DFT results

| Crystal | Symmetry | Functional | Shear modulus μ [GPa] | E [GPa] | Poisson's ratio σ | Theoretical density [g/cm³] | Bulk modulus under hydrostatic loading [GPa] | Universal anisotropy index (5G_V/GR + KV/KR − 6) |
|---|---|---|---|---|---|---|---|---|
| orthorhombic CaZn₃Si | Imma, no. 74 | DFT-r2SCAN | 40.2 | 101 | 0.25 | 4.83 | 68.6 | 0.16 |
| orthorhombic Sr₂Cu₂Sn | Immm, no. 71 | DFT-r2SCAN | 25.4 | 64.8 | 0.27 | 5.62 | 47.6 | 0.31 |
| tetragonal CaIrPtGe₂ | P4/nmm, no. 129 | DFT-r2SCAN | 48.6 | 130 | 0.34 | 10.4 | 135 | 0.12 |
| CaSnS2 | P21/m | r2SCAN+rVV10 | 30.3 | 75.2 | 0.24 | 3.91 | 47.6 | 0.69 |
| rhombohedral Rb₅InPb₈ | R3̄m, no. 166 | DFT-r2SCAN | 7.0 | 18.2 | 0.29 | 6.48 | 14.7 | 1.5 |
| hexagonal Zr₆CuGa₂ | P6̄2m, no. 189 | DFT-r2SCAN | 51.6 | 134 | 0.30 | 6.85 | 112 | 0.05 |
| CsPt2Te3 | R-3m | r2SCAN+rVV10 | 15.1 | 38.2 | 0.27 | 7.72 | 22.5 | 1.8 |
| orthorhombic CaMgPt | Pnma, no. 62 | DFT-r2SCAN | 29.8 | 78.1 | 0.31 | 6.64 | 67.9 | 0.30 |